Calculations on D022 NbPd3 (I4/mmm) (+2.4% biaxial strain in the (001) plane) with r2SCAN meta-GGA yield a N(E) within ~0.2 eV of E_F of 0.479 states/eV per atom, a ⟨v_F⟩ of 4.501 10⁵ m/s, a strain energy of 14.81 meV per atom and an avg. in-plane stress (+ = tension) of 6.198 GPa. With r2SCAN meta-GGA, we obtain for CoNiAl3 (Imm2) (+1% (100) biaxial strain, out-of-plane dimension fixed) a N(E) within ~0.2 eV of E_F of 0.591 states/eV per atom, a strain energy of 2.588 meV per atom and an avg. in-plane stress (+ = tension) of 3.292 GPa. With DFT (PBEsol), we obtain for CaCuTe2 (P4/mmm) (on the lattice of CaAgTe2) a N(E) within ~0.2 eV of E_F of 0.603 states/eV per atom and a ⟨v_F⟩ of 4.408 10⁵ m/s. Calculations on PbNiBiF (P4/nmm) (ε_[001] = +1.5%, uniaxial) with WC (remark: doubtful: the k-mesh, or the interpolation on it, may be too coarse) yield a N(E) within ~0.2 eV of E_F of 0.612 states/eV per atom.